Q: What does r2SCAN meta-GGA give for Al1 Ga3 N3 P1 (Imm2, no. 44) (Cm order with 42% unlike pairs)?
A: The density is 4.845 g/cm³, the mean distance to the nearest neighbour is 1.998 Å, the lattice constant a is 6.678 Å, the lattice constant b is 6.706 Å and the lattice constant c is 9.465 Å.